crystal, space group, system, functional, result
trigonal AlSiCN, "P3m1, No. 156", biaxially strained by -1.5% in the (11-20) plane, PET-OMAD-S+D3(BJ) (machine-learned potential), strain energy Es 6.644 meV/atom; ⟨σ∥⟩ (tension positive) -7.025 GPa
Mg2Cd4S3Se3, P3m1, +1% biaxial strain in the (0001) plane, r2SCAN, strain energy Es 1.428 meV/atom; ⟨σ∥⟩ (tension positive) 0.863 GPa
rutile SnO2, -, -3% axial strain in the [110] direction, mBEEF, strain energy Es 15.93 meV/atom; uniaxial stress (tension positive) -13.28 GPa
orthorhombic ordered AlP0.75As0.25, "Amm2, No. 38", biaxially strained by -3% in the (010) plane, r2SCAN, strain energy Es 22.14 meV/atom; ⟨σ∥⟩ (tension positive) -5.689 GPa
zinc-blende BP, -, +2% axial strain in the [110] direction, GFN1-xTB (tight binding), strain energy Es 4.724 meV/atom; uniaxial stress (tension positive) 6.231 GPa
tetragonal Bi2O2Se, "I4/mmm, No. 139", +0.5% axial strain in the [001] direction, PBEsol, strain energy Es 0.105 meV/atom; uniaxial stress (tension positive) 0.532 GPa
Mn2CoSn, F-43m, +2% biaxial strain in the (111) plane, MACE-MPA-0 (machine-learned potential), strain energy Es 9.506 meV/atom; ⟨σ∥⟩ (tension positive) 5.311 GPa
Ba3V2O8, R-3m, "+1.5% uniaxial strain along [1-100], other dimensions held", r2SCAN, strain energy Es 1.202 meV/atom; uniaxial stress (tension positive) 1.589 GPa
hexagonal ZnMoN2, "P63mc, No. 186", biaxially strained by +1% in the (10-10) plane, HSE06, strain energy Es 3.951 meV/atom; ⟨σ∥⟩ (tension positive) 5.992 GPa
cubic Na3Sb, Fm-3m, +1% uniaxial strain along [001], r2SCAN, strain energy Es 0.002 meV/atom; uniaxial stress (tension positive) 0.029 GPa
orthorhombic In3GaSbAs3, "Amm2, No. 38", "+3.6% biaxial strain parallel to (100), zero out-of-plane strain", PBEsol, strain energy Es 26.99 meV/atom; ⟨σ∥⟩ (tension positive) 3.938 GPa
tetragonal ordered MgS0.5Se0.5, "P-4m2, No. 115", +2.4% axial strain in the [001] direction, LDA, strain energy Es 1.122 meV/atom; uniaxial stress (tension positive) 0.683 GPa